Computed values

WC run on strontium carbide-II (C2/c, #15) finished: theoretical band gap = 2.12 eV
hybrid DFT (HSE06) run on ScRhCd4 (F-43m) (remark: doubtful: the gap is so narrow that the bands may be crossed or inverted) finished: theoretical band gap = 0.05 eV
SCAN+rVV10 run on 2H delafossite InCuO2 finished: theoretical band gap = 0.65 eV
mBEEF run on cubic La3AlO (Pm-3m, #221), +3.38% [110]/[001] shear strain finished: theoretical band gap = 0.00 eV
M05 run on rhombohedral Zn5SSe2Te2 (R3m, #160) finished: theoretical band gap = 2.35 eV
hybrid DFT (HSE06) run on monoclinic CsKScBiSe4 (P2/m, #10) finished: theoretical band gap = 2.22 eV
evGW@r2SCAN run on AuGaS2 (I-42d) finished: theoretical band gap = 0.94 eV
r2SCAN+SOC run on rhombohedral Ta2V3Ge (R-3m, #166) finished: theoretical band gap = 0.00 eV
LAK run on tetragonal MgLuNO (P4/mmm, #123) finished: theoretical band gap = 1.66 eV
M06-SX run on tetragonal RhIr2Al3 (P4/mmm, #123) finished: theoretical band gap = 0.00 eV
HSEsol run on trigonal In4N2PSb (P3m1, #156), ε_biax = -3% in the (0001) plane, all other strains zero finished: theoretical band gap = 0.00 eV
HISS run on monoclinic tin diselenide (P21, #4) finished: theoretical band gap = 2.33 eV; vs experiment: SnSe2 (phase not stated): band gap = 1.0 eV (single crystal, indirect, forbidden transitions, optical absorption)